Simulation summary

formula & symmetry & system & functional & remark & result \\
\hline
monoclinic Mn3WSc2(20-1) surface & C2/m, #12 & terminated by half a layer of W, with Sc beneath & r2SCAN meta-GGA & - & outward relaxation of surface W atoms relative to the slab center -0.41 Å \\
monoclinic V2O11Se2 & C2/c, #15 & O interstitial & HSE06 hybrid DFT & - & charge-state transition level (+2/0) referenced to the VBM 1.82 eV; charge-state transition level (+2/0) under the CBM 1.91 eV \\
tetragonal TaTiGe2Sb2(101) surface & P4mm, #99 & terminated by half a layer of Sb, with Ge beneath & r2SCAN meta-GGA & - & electron work function 4.64 eV \\
tetragonal AlCuCl4 & P-42c, #112 & Al-on-Cu antisite defect & r²SCAN with HSE06 band edges & further charges may be stable & luminescence band width at 300 K for capture of an electron by the defect with charge +1 0.69 eV \\